{"compound": "MoSSe", "space_group": "P-6m2", "system": "-1% biaxial strain in the (0001) plane", "method": "PBE+D3(BJ)", "strain normal to the (0001) plane [%]": 0.374}
{"compound": "RuCoNi2Al4", "space_group": "R-3m", "system": "-0.8% (0001) biaxial strain", "method": "PBE", "strain normal to the (0001) plane [%]": 0.458}
{"compound": "TiO2 (titanium(IV) oxide)", "space_group": "P3221", "system": "+0.75% (0001) biaxial strain", "method": "PBEsol", "strain normal to the (0001) plane [%]": -0.999}
{"compound": "Cs2TiGe3O9", "space_group": "P63/m", "system": "+1.5% (0001) biaxial strain", "method": "PBE", "strain normal to the (0001) plane [%]": -0.722}
{"compound": "ZrSnO4", "space_group": "P-3m1", "system": "-0.75% (0001) biaxial strain", "method": "PBE+D3(BJ)", "strain normal to the (0001) plane [%]": 0.498}
{"compound": "B2NP", "space_group": "R3m", "system": "-1% biaxial strain in the (0001) plane", "method": "PBE", "strain normal to the (0001) plane [%]": 0.242}
{"compound": "YTaAg2Cu8", "space_group": "R3m", "system": "-2% (0001) biaxial strain", "method": "r2SCAN", "strain normal to the (0001) plane [%]": 1.750}
{"compound": "Cu2ZnSnO4", "space_group": "P-3m1", "system": "-1.5% (0001) biaxial strain", "method": "PBEsol", "strain normal to the (0001) plane [%]": 1.053}
{"compound": "AlGaF6", "space_group": "R-3", "system": "+0.75% (0001) biaxial strain", "method": "PBE", "strain normal to the (0001) plane [%]": -0.317}
{"compound": "ScIn2AlO6", "space_group": "R3", "system": "-2.4% (0001) biaxial strain", "method": "PBEsol", "strain normal to the (0001) plane [%]": 2.271}
{"compound": "beta-trisilicon tetranitride", "system": "-1.2% (0001) biaxial strain", "method": "PBEsol", "strain normal to the (0001) plane [%]": 0.546}
{"compound": "Ta2Nb3N5", "space_group": "P-6m2", "system": "-1.2% (0001) biaxial strain", "method": "PBEsol", "strain normal to the (0001) plane [%]": 0.470}
{"compound": "1T-titanium(IV) telluride", "space_group": "P-3m1", "system": "-0.8% (0001) biaxial strain", "method": "r2SCAN+D3(BJ)", "strain normal to the (0001) plane [%]": 0.662}
{"compound": "Mg2CdZn3O6", "space_group": "P3m1", "system": "+3% (0001) biaxial strain", "method": "PBE", "strain normal to the (0001) plane [%]": -3.210}
{"compound": "Y2Sc2Al3N7", "space_group": "R-3m", "system": "+1.2% (0001) biaxial strain", "method": "PBE", "strain normal to the (0001) plane [%]": -0.466}
{"compound": "InGaS2", "space_group": "P-6m2", "system": "+2.25% (0001) biaxial strain", "method": "PBE+D3(BJ)", "strain normal to the (0001) plane [%]": -1.436}
{"compound": "CdHgZn2Se4", "space_group": "P3m1", "system": "+1% (0001) biaxial strain", "method": "PBEsol", "strain normal to the (0001) plane [%]": -0.731}
{"compound": "NiCu3", "space_group": "R-3m", "system": "-1% biaxial strain in the (0001) plane", "method": "PBEsol", "strain normal to the (0001) plane [%]": 0.711}
{"compound": "WMo7N8", "space_group": "P-6m2", "system": "+1.6% (0001) biaxial strain", "method": "PBE", "strain normal to the (0001) plane [%]": -0.862}
{"compound": "Sn3Si", "space_group": "P3m1", "system": "-3% (0001) biaxial strain", "method": "PBE", "strain normal to the (0001) plane [%]": 1.913}
{"compound": "Nb6WC2N5", "space_group": "P3m1", "system": "+1.5% (0001) biaxial strain", "method": "PBEsol", "strain normal to the (0001) plane [%]": -0.559}
{"compound": "NbAlN2", "space_group": "P-3m1", "system": "-2.4% (0001) biaxial strain", "method": "PBE", "strain normal to the (0001) plane [%]": 0.731}
{"compound": "InGaSSe", "space_group": "P-3m1", "system": "+2.4% (0001) biaxial strain", "method": "PBE+D3(BJ)", "strain normal to the (0001) plane [%]": -1.584}
{"compound": "wurtzite aluminium antimonide", "system": "-0.75% (0001) biaxial strain", "method": "PBEsol", "strain normal to the (0001) plane [%]": 0.379}